A beryllium-on-aluminum substitution (BeAl) in Al2O9Y4 (space group P21/c) was studied in the study of a defect (r2SCAN, against HSE06's band edges), where its defect formation energy for a midgap Fermi level, minimized over the allowed atomic chemical potentials equals 0.17 eV.

Within r2SCAN+U, MnO6Pb2W (space group Fm-3m) is found to have a calculated band-gap energy of 1.7 eV.

Within r2SCAN meta-GGA, Ag2CdTh (1 1 0) (space group Fm-3m) is found to have a work function φ of 3.6 eV.

Within GGA-PBEsol, GeTi2 (space group P-62m) is found to have a net magnetization of 0.0 Bohr magnetons per atom.

Within HSE06 hybrid DFT, AlGa3N4 (space group Cm) is found to have a Nv*K* (electrons, HSE06) of 1, a HSE06 conduction-band effective mass in the light-mass direction of 0.22 mₑ, a HSE06 electron effective mass along the heaviest direction of 0.25 mₑ, a HSE06 minimum direct CB1–CB2 splitting near the CBM of 1.9 eV, an assured electron complexity factor (HSE06) of 1 and an assured electron DOS mass mde calculated with the HSE06 hybrid functional of 0.23 mₑ.

RuSb3Zr5 (10-10) (space group P63/mcm) was studied in r2SCAN meta-GGA, where its γ_surf equals 0.9 J/m^2.

LaIr2Ge2 (space group P4/nmm) was studied in r2SCAN+rVV10, where its bulk modulus K equals 168 GPa.

hexagonal LiZnSb (space group P63mc) was studied in HSE06 hybrid DFT, where its calculated band-gap energy equals 1.0 eV.

CaO3Se (space group P21/c) was studied in DD-r2SCANH with spin-orbit coupling, where its Eg^dir − Eg (DD-r2SCANH) equals 0.27 eV.

Within the study of a defect (r2SCAN, against HSE06's band edges), Ga on Sn's site in Mg2SnGeP4 (space group I-4) is found to have a defect formation energy for a midgap Fermi level, minimized over the allowed atomic chemical potentials of 0.49 eV and an E_form (lowest-energy defect site, midgap EF, growth conditions favouring the defect) of 0.49 eV.

Al3Co2La3 (space group Cmcm) was studied in r2SCAN meta-GGA, where its net magnetization equals 0.3 Bohr magnetons per atom.

O4SiZr (space group I41/amd) was studied in r2SCAN meta-GGA, where its self-trapped hole (STH) level above Ev equals 1.26 eV and its hole self-trapping energy equals 0.324 eV.

AsC2Ti3 (space group P63/mmc) was studied in r2SCAN meta-GGA, where its net magnetization equals 0.0 Bohr magnetons per atom.

Br6CdZr (space group P-31c) was studied in r2SCAN+rVV10, where its bulk modulus K equals 15 GPa.

Within r2SCAN meta-GGA, Ca2Pt6Ge (space group C2/m) is found to have a mean formation energy of a set of vacancies of 1.44 eV.

melilite-type Ba2CdGe2O7 was studied in r2SCAN+rVV10, where its energy separation to the next conduction band at the CBM equals 2.30 eV, its smallest separation ΔE_min to the next band for near-edge hole states equals 0.00 eV, its minimum eigenvalue of the hole effective-mass tensor equals 2.79 mₑ, its highest hole effective mass in any crystal direction equals 5.85 mₑ, its energy separation between the VBM and the opposite-spin valence band edge equals 0.00 eV and its VB1–VB2 splitting at the VBM equals 0.20 eV.